compound  space group  system  functional  remark  result
o-HfO2  No. 29  Al–vacancy defect pair (Al_Hf–v_O), charge +2, spin 1/2, on the O site with 4 Hf at a mean 2.18 Å, about C1 symmetry, nucleus: O with 1 Al at 1.93 Å and 2 Hf at 2.32 to 2.50 Å, with the most spin  HSE  the electron may be partly the host's own  p-orbital spin population in the atom's PAW sphere 0.621 electrons
amorphous InGaZnO_x (In/Ga/Zn molar ratio 3/1/1)  -  In atom (bonded to 6 O; 3.30 Å from the defect) at an O vacancy with one H 2.9 Å away (charge -1; as H on metal; the missing O was bonded to 2 In, 1 Ga and 1 Zn; the metals nearest to the vacant site are Ga at 1.4 Å, In at 2.0 Å, In at 2.2 Å, Zn at 2.4 Å and Ga at 3.2 Å)  LAK on r2SCAN geometries  such values missed their lab check, which had only other elements; a learned potential made the glass; the structure isn't a minimum in HSE06; it may ionize in a larger cell; metals trap two of the electrons, and in HSE06 such forms are almost never as stable as charge +1  QCC C_Q for In-115 -187 MHz
α-Al2O3  R-3c  Si on Al's site next to Zr on Al's site, charge -1, spin 1/2, about C1 symmetry, nucleus: Al with 6 O at 1.71 to 2.15 Å, 3.38 Å from the atom with the most spin  r2SCAN on HSE06 geometries  this charge is never the stable one; the isotropic part lacks core polarization  ²⁷Al isotropic hyperfine coupling constant 19.1 MHz; axial part b of the aluminum-27 hyperfine interaction (A∥ = A_iso + 2b) 1.06 MHz
alpha-cristobalite SiO2 (101) surface carrying 4.9 × 10¹⁴ single silanols/cm²  -  band of the skeletal bend at O bonded to C and Hf (mixed with the skeletal bend at Hf bonded to two Cl and four O; one mode per cell) at the reacting site after the step O-HfCl3* + HCOOH → O-HfCl2(O2CH)* + HCl (earlier: HfCl4 binds at O-H and loses Cl as HCl), lateral cell size 1.6 nm²  r2SCAN+rVV10  not checked against measurements; the product may have lower forms  absolute IR intensity A per cell (E-field perpendicular to the surface) 0.9 km/mol
(2×1)-reconstructed Ge(100) surface with each dimer atom capped by a single H  -  etch step (*Ge)2(*GeH)GeBr + HCl(g) → (*Ge)2GeBrCl + *GeH2 (HCl breaking the Ge-Ge dimer bond), periodic slab with a lateral area of 1.28 nm²  r2SCAN+rVV10  -  r(Ge–Cl) (newly formed bond, product) 2.21 Å; r(Ge–H) (newly formed bond, product) 1.54 Å
clean Ru(0001) surface  -  band of the symmetric Ru-C stretch of CH3 bonded to three Ru (3 modes per cell) at the reacting site after the step AlMe2* → AlMe* + Me* (earlier: AlMe3 monomer dissociates at its bond to Me), lateral cell size 1.0 nm²  r2SCAN+rVV10  such values missed their lab check in r2SCAN+rVV10; one Me had left the Al atom beforehand, which the equation doesn't show; the product may have lower forms  mean harmonic wavenumber weighted by IR intensity 378 cm⁻¹; harmonic wavenumber after deuteration (H → D) 352 cm⁻¹
wurtzite ZnO  P63mc  Fe on Zn's site, net spin 5 μB at charge +1 and 4 μB at charge 0  HISS  such values missed their lab check  E(q = +1, R_eq of q = 0) − E(q = +1, R_eq of q = +1) 1.06 eV; HR factor, q = +1, starting at the q = 0 geometry 16; effective vibrational quantum ħΩ at charge +1 along the generalized coordinate Q between charge states +1 and 0 64 meV; E(q = 0, R_eq of q = +1) − E(q = 0, R_eq of q = 0) 1.05 eV; HR factor, q = 0, starting at the q = +1 geometry 18; effective vibrational quantum ħΩ at charge 0 along the generalized coordinate Q between charge states +1 and 0 57 meV
Os  No. 194  substitutional Ir atom  r²SCAN  -  partial charge on iridium from Bader analysis -0.33 e; local magnetic moment on Ir 0 μB; relaxation volume 0.1 Å³; shortest iridium-osmium distance 2.68 Å
amorphous In-Ga oxide (In:Ga = 2:1)  -  O atom (bonded to 3 In and 1 Ga; 3.36 Å from the defect) at an O vacancy holding two H (charge +2; as one H on metal and a hydroxyl; the missing O was bonded to 1 In and 2 Ga; nearest metals Ga at 1.8 Å, Ga at 2.0 Å, In at 2.6 Å, In at 3.3 Å and In at 3.3 Å)  HSE06 on r2SCAN geometries  such values missed their lab check; a learned potential made the glass; includes a lasting rearrangement of the glass  ¹⁷O NMR quadrupolar coupling parameter C_Q -2.16 MHz
ZrHCp2Cl adsorbed on Al-terminated D023-ZrAl3(110)  -  -  rev-vdW-DF2  some starts fell apart, so it may be short-lived  Bader charge on the adsorbate (net) -0.59 e; Δφ on adsorption at 2.45 nm² per adsorbate -0.54 eV; highest harmonic vibrational frequency of the adsorbate 3156 cm⁻¹
MoSi2  I4/mmm  dissolved Mn, rich limits set by the pure elements or spontaneous vacancies, ignoring other compounds  RPBE on r2SCAN geometries  the same calculation in r2SCAN missed its lab check; may not be converged with the cell's size; this route is in doubt  activation energy for Mo-vacancy-mediated diffusion at equilibrium under Mo-rich conditions, referenced to the most stable site 9.33 eV; equilibrium E_a for Mo-vacancy-assisted diffusion from the ground-state site, Si-rich 7.89 eV
baddeleyite (ZrO2)  -  Mg–Ti defect pair (Mg_Zr–Ti_Zr), charge -2, atom: Ti with 7 O at 1.80 to 2.39 Å, part of the defect  r²SCAN  -  Ti Bader charge q (ground state) 2.28 e
bare AlN(10-10)  -  surface N atom (bonded to 2 Al, and to Ta of the adsorbate; 0.3 Å above the adsorbate-free surface's top heavy atom) beside reacted TaCl5 (split into Cl4Ta (on Al and N) and Cl (on Al)), coverage 1.08 per nm²  r2SCAN on r2SCAN+rVV10 geometries  other products may be lower  ground-state q_Bader(N) -1.74 e; QTAIM charge of N in the presence of the core hole, including the hole's charge -1.42 e
bare diamond(100), with symmetric dimers (2×1)  -  C atom (bonded to H, N and C) of intact adsorbed pyridine, coverage 0.99 per nm²  r2SCAN+rVV10  -  d_C-H 1.09 Å; d_C-N 1.27 Å; bond distance R(C–C) 1.50 Å; height above the topmost non-hydrogen atom of the adsorbate-free surface 2.6 Å
Si  Fd-3m  interstitial Si at the Frank partial of vacancy type, Burgers vector 1/3⟨111⟩, line along ⟨110⟩, fault plane (111), core structure: 5/7 ring, with every atom fourfold, one defect per 15.4 Å of line  r²SCAN  this method missed its lab check; may include the metastable core's own relaxation  defect–dislocation binding energy at E_F = E_V + 0.15 eV, positive for attraction 2.34 eV; defect–dislocation binding energy at E_F = E_V + 0.54 eV, positive for attraction 2.93 eV
complex of InF2I with SiH2FI formed when InF3 and SiH2I2 exchange ligands in the gas phase  -  2S+1 = 1  PBE0-D3(BJ)//ωB97X-D3(BJ)  not checked against measurements  enthalpy at 298 K with respect to the infinitely separated reactants -192.5 kJ mol⁻¹